Within r2SCAN, Si on Al's site near the interface of amorphous Al2O3 on amorphous SiO2 (4.9 Å into the amorphous Al2O3 from interface 2, at a site bonded to 5 O) (remark: one site in one model; shallow levels aren't counted; includes a wider rearrangement of the stack) is found to have a stable charge state at the VBM of amorphous Al2O3 of 1 e and a stable charge state with the Fermi level at the conduction band minimum of a-Al2O3 of -1 e.